{"formula": "the gas-phase reaction Al(C2H5)2I → Al(C2H5)(CH2)I + CH3", "xc": "rev-vdW-DF2//PBE0-D3(BJ)", "remark": "not checked against measurements", "reaction enthalpy at 298 K [kJ/mol]": 343.0}
{"formula": "gas-phase reaction Mo(OMe)5 → MoH(OMe)4 + HCHO", "xc": "r2SCAN-D4//PBE0-D3(BJ)", "remark": "not checked against measurements", "reaction enthalpy at 298 K [kJ/mol]": 209.0}
{"formula": "the gas-phase reaction CH3CH2SH + Si(OCH3)(OSiH3)3 → CH3OH + Si(OSiH3)3(SCH2CH3)", "case": "second reactant: a molecular model of a methoxy group; surface modeled: silica", "xc": "r2SCAN-D4//ωB97X-D3(BJ)", "remark": "not checked against measurements", "reaction enthalpy at 298 K [kJ/mol]": 57.5}
{"formula": "gas-phase reaction SiHCl3 + HF → SiHFCl2 + HCl", "xc": "CCSD(T)//PBE0-D3(BJ)", "reaction enthalpy at 298 K [kJ/mol]": -51.6}